Computed values

PBEsol gives gallium on the tin site (Ga(Sn)) (next to 4 S and 2 Te) in Sn3PtS6Te2 [Cm] (1 in 12) a substitution energy of -0.04 eV.
r²SCAN+SOC gives CsCaSbBr6 [P312] (remark: doubtful) a hole effective mass m_h* harmonically averaged over directions of 7.844 m_0.